{"formula": "AuCrO4", "sg": "P-1, no. 2", "xc": "r²SCAN+U", "phonon mean free path at 50% cumulative lattice thermal conductivity at 300 K (BTE, r2SCAN+U) [nm]": 62.1, "four-phonon contribution to the total scattering rate of heat-carrying phonons at 300 K (BTE, r2SCAN+U) [%]": 4.2}
{"formula": "LiNi3AlO5", "sg": "C2/m, no. 12", "xc": "r²SCAN+U", "phonon mean free path at 50% cumulative lattice thermal conductivity at 300 K (BTE, r2SCAN+U) [nm]": 51.5, "four-phonon contribution to the total scattering rate of heat-carrying phonons at 300 K (BTE, r2SCAN+U) [%]": 9.9}
{"formula": "NiO", "sg": "Fm-3m", "xc": "r²SCAN+U", "phonon mean free path at 50% cumulative lattice thermal conductivity at 300 K (BTE, r2SCAN+U) [nm]": 161.2, "four-phonon contribution to the total scattering rate of heat-carrying phonons at 300 K (BTE, r2SCAN+U) [%]": 9.0, "gain in phonon thermal conductivity at 300 K with a single isotope per element (r2SCAN with a Hubbard U) [%]": 4.0}
{"formula": "A-site-ordered perovskite YCu3Mn4O12", "sg": "Im-3", "xc": "r²SCAN+U", "phonon mean free path at 50% cumulative lattice thermal conductivity at 300 K (BTE, r2SCAN+U) [nm]": 51.8, "four-phonon contribution to the total scattering rate of heat-carrying phonons at 300 K (BTE, r2SCAN+U) [%]": 3.4}
{"formula": "ilmenite-type nickel titanate", "xc": "r²SCAN+U", "phonon mean free path at 50% cumulative lattice thermal conductivity at 300 K (BTE, r2SCAN+U) [nm]": 65.4, "four-phonon contribution to the total scattering rate of heat-carrying phonons at 300 K (BTE, r2SCAN+U) [%]": 4.0}
{"formula": "CdNi2O4", "sg": "I41/amd, no. 141", "xc": "r²SCAN+U", "phonon mean free path at 50% cumulative lattice thermal conductivity at 300 K (BTE, r2SCAN+U) [nm]": 36.7, "four-phonon contribution to the total scattering rate of heat-carrying phonons at 300 K (BTE, r2SCAN+U) [%]": 3.5}
{"formula": "TiV2O6", "sg": "Cm, no. 8", "xc": "r²SCAN+U", "phonon mean free path at 50% cumulative lattice thermal conductivity at 300 K (BTE, r2SCAN+U) [nm]": 58.5, "four-phonon contribution to the total scattering rate of heat-carrying phonons at 300 K (BTE, r2SCAN+U) [%]": 5.0}
{"formula": "sarcopside-type nickel phosphate", "xc": "r²SCAN+U", "phonon mean free path at 50% cumulative lattice thermal conductivity at 300 K (BTE, r2SCAN+U) [nm]": 49.0, "four-phonon contribution to the total scattering rate of heat-carrying phonons at 300 K (BTE, r2SCAN+U) [%]": 3.9}
{"formula": "Cu3VO6", "sg": "Cmc21, no. 36", "xc": "r²SCAN+U", "phonon mean free path at 50% cumulative lattice thermal conductivity at 300 K (BTE, r2SCAN+U) [nm]": 2.4, "four-phonon contribution to the total scattering rate of heat-carrying phonons at 300 K (BTE, r2SCAN+U) [%]": 38.8}
{"formula": "ZrVO4", "sg": "P2/c", "xc": "r²SCAN+U", "phonon mean free path at 50% cumulative lattice thermal conductivity at 300 K (BTE, r2SCAN+U) [nm]": 25.5, "four-phonon contribution to the total scattering rate of heat-carrying phonons at 300 K (BTE, r2SCAN+U) [%]": 3.9}
{"formula": "ZnFeGe2O6", "sg": "C2/c", "xc": "r²SCAN+U", "phonon mean free path at 50% cumulative lattice thermal conductivity at 300 K (BTE, r2SCAN+U) [nm]": 34.7, "four-phonon contribution to the total scattering rate of heat-carrying phonons at 300 K (BTE, r2SCAN+U) [%]": 10.3}
{"formula": "double perovskite CaMnTi2O6", "sg": "P42mc, no. 105", "xc": "r²SCAN+U", "phonon mean free path at 50% cumulative lattice thermal conductivity at 300 K (BTE, r2SCAN+U) [nm]": 18.6, "four-phonon contribution to the total scattering rate of heat-carrying phonons at 300 K (BTE, r2SCAN+U) [%]": 8.3, "r2SCAN+U lattice thermal conductivity at 300 K for a grain size of 50 nm, normalized to the bulk value [%]": 75.1}